Formula & Symmetry & System & Functional & Remark & Result \\
\hline
rhenium & P6$_3$/mmc, no. 194 & freestanding 0.22-nm-thick (0001)-oriented thin film, 1 atomic layer & r2SCAN & the relaxation wasn't fully converged; magnetic here, unlike the bulk, perhaps spuriously & max. site magnetic moment 0.91 μB; Σμ_i over all atoms in the 1-atom cell 0.91 μB \\
OsAl & Pm$\bar{3}$m, no. 221 & freestanding 0.43-nm-thick (111)-oriented thin film, 5 atomic layers, both faces Al-terminated & PBEsol on rescaled r2SCAN geometries & functionals differ widely on its moments & max. site magnetic moment 0.00 μB \\
Mo$_3$Al & Pm$\bar{3}$n, no. 223 & unsupported Ø 0.44 nm nanowire with [110] axial orientation, made, 7 atoms per repeat, as Al2Mo5 & RPBE on rescaled r2SCAN geometries & functionals differ widely on its moments & max. site magnetic moment 0.84 μB; min. on-site moment μ$_{min}$ (negative if antiparallel to μ$_{max}$) -0.65 μB; Σμ_i over all atoms in the 7-atom cell 0.09 μB \\
cobalt & Fm$\bar{3}$m, no. 225 & freestanding 3-nm-thick (111)-oriented thin film, 15 atomic layers & RPBE on rescaled PBEsol geometries & - & max. site magnetic moment 1.77 μB; min. on-site moment μ$_{min}$ (negative if antiparallel to μ$_{max}$) 1.70 μB; Σμ_i over all atoms in the 15-atom cell 25.68 μB \\
nickel & Fm$\bar{3}$m, no. 225 & unsupported Ø 0.99 nm nanowire with [110] axial orientation, made, 18 atoms per repeat & RPBE on rescaled PBEsol geometries & - & max. site magnetic moment 0.77 μB; min. on-site moment μ$_{min}$ (negative if antiparallel to μ$_{max}$) 0.70 μB; Σμ_i over all atoms in the 18-atom cell 13.08 μB \\
tantalum nitride & P$\bar{6}$m2, no. 187 & freestanding 2.94-nm-thick (11$\bar{2}$0)-oriented thin film, 20 atomic layers & r2SCAN & magnetic here, unlike the bulk, perhaps spuriously & max. site magnetic moment 0.45 μB; min. on-site moment μ$_{min}$ (negative if antiparallel to μ$_{max}$) 0.00 μB; Σμ_i over all atoms in the 40-atom cell 1.10 μB \\
MoP & P-6m2 & free-standing 1.13 nm thick (11-20) film, 7 atomic layers, with 5.6 H atoms/nm² adsorbed in an ordered layer on the top face & r2SCAN & magnetic here, unlike the bulk, perhaps spuriously; functionals differ widely on its moments & max. site magnetic moment 1.42 μB; min. on-site moment μ$_{min}$ (negative if antiparallel to μ$_{max}$) -0.03 μB; Σμ_i over all atoms in the 15-atom cell 2.14 μB \\
vanadium & Im$\bar{3}$m, no. 229 & mode I cleavage on (110), cut between atomic planes 2.11 Å apart & r2SCAN & r2SCAN probably overstates the clean faces' magnetism & maximum local magnetic moment at a rigid opening of 1.05 Å 0.42 μB; maximum local magnetic moment at a rigid opening of 1.4 Å 0.54 μB; maximum local magnetic moment at a rigid opening of 1.9 Å 0.74 μB; maximum local magnetic moment at a rigid opening of 2.6 Å 0.84 μB; maximum local magnetic moment at a rigid opening of 3.6 Å 0.85 μB; maximum local magnetic moment at large rigid separation 0.86 μB \\
ruthenium & P6$_3$/mmc, no. 194 & cleavage along a (0001) plane doped with Co at Ru sites, 7.9 Co per nm² or 1 per 2 primitive cells of the plane, neutral cell, cut between atomic planes 2.13 Å apart & r2SCAN & - & maximum local magnetic moment at a rigid opening of 2.2 Å 2.01 μB; maximum local magnetic moment at large rigid separation 1.99 μB \\